Calculated properties

formula  system  method  remark  singlet-to-triplet excitation energy [eV]
unsupported 8-cation-layer Hf₀.₅Zr₀.₅O₂ (1̄01) slab cleaved from the monoclinic P21/c phase  alternate-plane Hf/Zr ordering, 3 O_ads (peroxo) per 35 Å² on each side  r²SCAN+rVV10  not checked against measurements; rough  3.2
a free-standing (0001) film of 6 cation layers cut from wurtzite (P63mc) AlN  2×2 cell, with 2 × (Cl⁻ added on the positive face and H⁺ added on the negative face) per 33 Å² cell  r²SCAN+rVV10  not checked against measurements; rough; far above the gap, so probably not the lowest triplet  4.3
free-standing (01-11) film of 3 cation layers cut from hexagonal (P-3m1) La2O3  Miller indices referred to a 3.9 × 3.9 × 6.1 Å cell, clean surface  r²SCAN+rVV10  not checked against measurements; rough  4.2
slab model of the antipolar orthorhombic Pbca HfO₂ (100) surface (free-standing, 6 cation layers)  indices referred to a 10.0 × 5.2 × 5.0 Å cell, 2 O adsorbed as peroxide per 26 Å² surface cell on each side  r²SCAN+rVV10  not checked against measurements; rough  3.3